We ran PBE+D3(BJ) on an ultrathin sheet of MoSeTe (space group R3m) (3-layer slab) and found that its energy of cleavage is 0.68 J m⁻². When a sheet of Ta3NbS8 (space group P-3m1) (2 layers) is calculated with r2SCAN+D3(BJ), the energy of cleavage is 0.47 J m⁻². We ran PBE+D3(BJ) on an ultrathin sheet of WSTe (space group R3m) (3-layer slab) and found that its energy of cleavage is 0.86 J m⁻². We ran PBE+D3(BJ) on an ultrathin sheet of 1T-NbS2 (2-layer slab) and found that its energy of cleavage is 0.63 J m⁻². We ran PBE+D3(BJ) on a sheet of Ga2TeSe (space group R3m) (2 layers) and found that its energy of cleavage is 0.33 J m⁻². When a sheet of ZrTiTe4 (space group P2/m) (1 layer) is calculated with PBE+D3(BJ), the energy of cleavage is 0.60 J m⁻². When an ultrathin sheet of cadmium chloride (CdCl2) (space group R-3m) (3-layer slab) is calculated with PET-OMat-S+D3(BJ) (machine-learned potential), the energy of cleavage is 0.20 J m⁻². When an ultrathin sheet of 1T-HfSe2 (3-layer slab) is calculated with PBE+D3(BJ), the energy of cleavage is 0.46 J m⁻². When a sheet of C (space group R-3m) (2 layers) is calculated with r2SCAN+rVV10, the energy of cleavage is 0.39 J m⁻². We ran PBE+D3(BJ) on a sheet of alpha-AgF2 (space group Pbca) (1 layer) and found that its energy of cleavage is 0.54 J m⁻². We ran PET-OMAD-S+D3(BJ) (machine-learned potential) on an ultrathin sheet of ordered AlSe0.5S0.5 (space group P-3m1) (2-layer slab) and found that its energy of cleavage is 0.40 J m⁻². When an ultrathin sheet of zirconium tin sulfide (ZrSnS4) (space group P2/m) (number of layers: 1) is calculated with CHGNet 0.3.0+D3(BJ) (machine-learned potential), the energy of cleavage is 0.40 J m⁻². When an ultrathin sheet of 2H-SnS2 (space group P-3m1) (2-layer slab) is calculated with PBE+D3(BJ), the energy of cleavage is 0.33 J m⁻². We ran PBE+D3(BJ) on an ultrathin sheet of HfZrP2Cl2 (space group Pm) (2-layer slab) and found that its energy of cleavage is 0.40 J m⁻². When an ultrathin sheet of 1T-HfS2 (space group P-3m1) (number of layers: 1) is calculated with PBE+D3(BJ), the energy of cleavage is 0.40 J m⁻². We ran rev-vdW-DF2 on an ultrathin sheet of CrSiTe3 (space group R-3) (number of layers: 1) and found that its energy of cleavage is 0.32 J m⁻². We ran PBE+D3(BJ) on an ultrathin sheet of Sb4SSe2Te3 (space group Cm) (number of layers: 1) and found that its energy of cleavage is 0.42 J m⁻². When an ultrathin sheet of ordered InTe0.5Se0.5 (space group P63mc) (2-layer slab) is calculated with DFT (LDA), the energy of cleavage is 0.16 J m⁻². We ran DFT (LDA) on an ultrathin sheet of titanium molybdenum sulfide (TiMoS4) (space group Cm) (2-layer slab) and found that its energy of cleavage is 0.43 J m⁻². We ran optB88-vdW on an ultrathin sheet of SiSSe (space group P3m1) (2-layer slab) and found that its energy of cleavage is 0.36 J m⁻². When an ultrathin sheet of ordered Cd0.5Zn0.5Br2 (space group C2/m) (2-layer slab) is calculated with PBE+D3(BJ), the energy of cleavage is 0.22 J m⁻². When a sheet of WMoS2Se2 (space group Cm) (3 layers) is calculated with PET-OMat-S+D3(BJ) (machine-learned potential), the energy of cleavage is 0.54 J m⁻². We ran r2SCAN+rVV10 on a sheet of TaWS4 (space group Cm) (1 layer) and found that its energy of cleavage is 0.38 J m⁻². We ran SevenNet-0+D3(BJ) (machine-learned potential) on an ultrathin sheet of 3R-MoS2 (space group R3m) (2-layer slab) and found that its energy of cleavage is 0.51 J m⁻². We ran PET-OMat-S+D3(BJ) (machine-learned potential) on an ultrathin sheet of BiSbSeTe2 (space group R3m) (2-layer slab) and found that its energy of cleavage is 0.40 J m⁻². When an ultrathin sheet of hexagonal GaTe (space group P63/mmc) (3-layer slab) is calculated with r2SCAN+D3(BJ), the energy of cleavage is 0.25 J m⁻². We ran rev-vdW-DF2 on an ultrathin sheet of tantalum tin selenide (TaSn3Se8) (space group C2/m) (number of layers: 1) (remark: doubtful: the cells may differ in a second way, such as a distortion that only some of them made, so their differences needn't come from the stated change) and found that its energy of cleavage is 0.27 J m⁻². When an ultrathin sheet of β-GaS (space group P63/mmc) (4-layer slab) is calculated with DFT (LDA), the energy of cleavage is 0.14 J m⁻². When an ultrathin sheet of Janus SnSSe (space group P3m1) (2-layer slab) is calculated with r2SCAN+D3(BJ), the energy of cleavage is 0.30 J m⁻². When a sheet of BiSbS2I2 (space group Pmn21) (2 layers) is calculated with PBE+D3, the energy of cleavage is 0.41 J m⁻². When an ultrathin sheet of ordered MoS1.5Se0.5 (space group P2/m) (2-layer slab) is calculated with PBE+D3(BJ), the energy of cleavage is 0.54 J m⁻². When an ultrathin sheet of Hf3S5Se (space group Cm) (2-layer slab) is calculated with PBE+D3(BJ), the energy of cleavage is 0.41 J m⁻².